Calculated properties

Q: What does r2SCAN+rVV10 give for trigonal VSb$_{2}$I$_{2}$ (01-14) (space group P-3m1)?
A: The surface formation energy is 0.4 J m-2.

Q: What does r2SCAN+rVV10 give for tetragonal Sr$_{8}$Sb$_{5}$Br (100) (space group I-4)?
A: The surface formation energy is 0.8 J m-2.

Q: What does r²SCAN give for a (105)-oriented surface of tetragonal lanthanum copper antimonide (LaCuSb$_{2}$) (space group I4/mmm)?
A: The surface formation energy is 0.7 J m-2.

Q: What does r²SCAN give for a (301)-oriented surface of orthorhombic lead gadolinium zirconium oxide (PbGd$_{2}$ZrO$_{7}$) (space group Imma) (remark: may be polar)?
A: The surface formation energy is 1.2 J m-2.

Q: What does r²SCAN give for rhombohedral KTiO(OH)$_{3}$ (01-12) (space group R3)?
A: The surface formation energy is 0.2 J m-2.

Task: estimate the r²SCAN result for a (11-20)-oriented surface of hexagonal titanium cobalt germanide (TiCo$_{6}$Ge$_{6}$) (space group P6/mmm) (remark: perhaps lowered by a distortion).
Answer: surface formation energy 1.6 J m-2

Task: estimate the r²SCAN result for orthorhombic Ba$_{9}$As$_{2}$Se$_{6}$ (130) (space group Cmcm).
Answer: surface formation energy 0.4 J m-2

Q: What does r²SCAN give for monoclinic CaAs$_{2}$O$_{6}$ (11-1) (space group C2/c)?
A: The surface formation energy is 0.6 J m-2.

Task: estimate the r2SCAN+rVV10 result for a (120)-oriented surface of tetragonal magnesium indium aluminum telluride (Mg$_{5}$InAl$_{9}$Te$_{20}$) (space group I-4).
Answer: surface formation energy 0.6 J m-2

Task: estimate the r²SCAN result for a (100)-oriented surface of tetragonal LaTh intermetallic (space group P4/mmm).
Answer: surface formation energy 1.0 J m-2

Task: estimate the r²SCAN result for the (101) surface of MnGaN2 (space group I-42d).
Answer: surface formation energy 1.8 J m-2

Q: What does r²SCAN give for O7 Pb1 Sm2 Zr1 (101) (space group P2/c) (remark: may be polar)?
A: The surface formation energy is 1.2 J m-2.

Task: estimate the r²SCAN result for tetragonal BaAgCuSiSe$_{4}$ (211) (space group I-4).
Answer: surface formation energy 0.4 J m-2

Q: What does r2SCAN+rVV10 give for a (11-23)-oriented surface of rhombohedral potassium sodium bismuth telluride (K$_{3}$Na$_{3}$Bi$_{7}$Te$_{14}$) (space group R-3)?
A: The surface formation energy is 0.3 J m-2.

Task: estimate the r²SCAN result for a (10-17)-oriented surface of rhombohedral titanium tantalum nitride (TiTa$_{4}$N$_{5}$) (space group R-3m).
Answer: surface formation energy 2.7 J m-2

Task: estimate the r²SCAN result for a (10-11)-oriented surface of rhombohedral potassium thallium oxide (KTlO$_{2}$) (space group R-3m).
Answer: surface formation energy 0.6 J m-2

Q: What does r²SCAN give for the (102) surface of Zn4PS2Br (space group I-42m)?
A: The surface formation energy is 0.5 J m-2.

Task: estimate the r²SCAN result for a (21-30)-oriented surface of hexagonal copper gold oxide (Cu$_{3}$AuO$_{4}$) (space group P-6m2).
Answer: surface formation energy 0.9 J m-2

Q: What does r²SCAN give for the (010) surface of HfTiO4 (space group P2/c)?
A: The surface formation energy is 1.4 J m-2.

Task: estimate the r2SCAN+rVV10 result for tetragonal Cs$_{2}$(N$_{3}$)Br (301) (space group I4/mmm).
Answer: surface formation energy 0.2 J m-2

Task: estimate the r2SCAN+rVV10 result for tetragonal B$_{2}$SO$_{6}$ (110) (space group I4/m).
Answer: surface formation energy 0.2 J m-2

Task: estimate the r2SCAN+rVV10 result for a (112)-oriented surface of orthorhombic yttrium silver antimonide (Y$_{5}$Ag$_{2}$Sb$_{2}$) (space group Cmce).
Answer: surface formation energy 1.1 J m-2

Task: estimate the r²SCAN result for a (210)-oriented surface of cubic Rh$_{2}$GaAl intermetallic (space group Fm-3m).
Answer: surface formation energy 2.0 J m-2

Task: estimate the r2SCAN+rVV10 result for tetragonal AgIn$_{3}$As$_{2}$Se$_{2}$ (001) (space group P-4m2).
Answer: surface formation energy 0.3 J m-2